Simulation summary

| Crystal | Functional | Remark | Result |
|---|---|---|---|
| Al0.3125Ga0.6875As/In0.625Al0.375P on GaAs(001) | HSE06+SOC | - | electron barrier from the first layer into the second 0.011 eV; hole barrier from the first layer into the second 0.457 eV; calculated first layer's gap 1.718 eV; calculated second layer's gap 2.185 eV |
| interface of β-(AlxGa1−x)2O3 (x = 0.375) with β-Al1.25In0.25Ga0.5O3 on a (010) β-Al0.75Ga1.25O3 substrate | a dielectric-dependent hybrid+SOC | - | electron barrier from the first layer into the second -0.068 eV; calculated first layer's gap 5.973 eV; calculated second layer's gap 6.064 eV |
| interface of HgxMg1−xS (x = 0.625) with CdxMg1−xS (x = 0.5) on a (001) ZnSe0.8125Te0.1875 substrate | HSE06+SOC | - | electron barrier from the first layer into the second 0.957 eV; hole barrier from the first layer into the second 0.624 eV; calculated first layer's gap 1.557 eV; calculated second layer's gap 3.138 eV |
| interface of GaAs1−xSbx (x = 0.6875) with GaAs1−xSbx (x = 0.5) on a (001) InP substrate | HSE06+SOC | - | electron barrier from the first layer into the second -0.112 eV; hole barrier from the first layer into the second 0.201 eV; calculated first layer's gap 0.652 eV; calculated second layer's gap 0.741 eV |
| interface of Zn0.625Mg0.375S0.4375Te0.5625 with CdxMg1−xSe (x = 0.25) on a (001) InP substrate | HSE06+SOC | - | electron barrier from the first layer into the second -0.356 eV; hole barrier from the first layer into the second 0.891 eV; calculated first layer's gap 2.320 eV; calculated second layer's gap 2.855 eV |
| interface of SrTiO3 with KNbO3 on a (001) KNbO3 substrate | a dielectric-dependent hybrid+SOC | this method failed a lab check: barrier for electrons | electron barrier from the first layer into the second -0.635 eV |
| PbSnO3/K0.5Ag0.5Ta0.75Nb0.25O3 on PbSnO3(001) | a dielectric-dependent hybrid+SOC | this method failed a lab check: barrier for electrons | electron barrier from the first layer into the second -0.147 eV |
| interface of CdS1−xSex (x = 0.5625) with AlSb on a (110) GaSb substrate | HSE06+SOC | this method failed a lab check: barrier for electrons | electron barrier from the first layer into the second 1.306 eV |
| interface of In0.5625Al0.3125Ga0.125As with In0.375Ga0.625As0.8125Sb0.1875 on a (001) InP substrate | HSE06+SOC | - | electron barrier from the first layer into the second -0.207 eV; hole barrier from the first layer into the second -0.357 eV; calculated first layer's gap 1.069 eV; calculated second layer's gap 0.505 eV |
| interface of AlxGa1−xAs (x = 0.3125) with GaAs on a (110) GaAs substrate | HSE06+SOC | - | electron barrier from the first layer into the second -0.236 eV; hole barrier from the first layer into the second -0.179 eV; calculated first layer's gap 1.719 eV; calculated second layer's gap 1.304 eV |
| Al0.0625Ga0.9375N/Al0.1875Ga0.8125N on GaN(0001) | HSE06+SOC | - | electron barrier from the first layer into the second 0.130 eV; calculated first layer's gap 3.346 eV; calculated second layer's gap 3.572 eV |
| interface of MgSe with Zn0.6875Cd0.3125S0.25Te0.75 on a (110) MgSe substrate | HSE06+SOC | - | electron barrier from the first layer into the second -0.316 eV; hole barrier from the first layer into the second -1.715 eV; calculated first layer's gap 3.523 eV; calculated second layer's gap 1.492 eV |